Calculated properties

formula; space group; theory; calculated band gap [eV]
Ca2(CN2)I2; No. 12; HSE06 hybrid DFT; 4.94
Ca3Mg2Au2P4; No. 164; HSE06 hybrid DFT; 0.15
YbO2; No. 12; r2SCAN meta-GGA; 0.87
Au6Zn2Ga; No. 12; r2SCAN meta-GGA; 0.00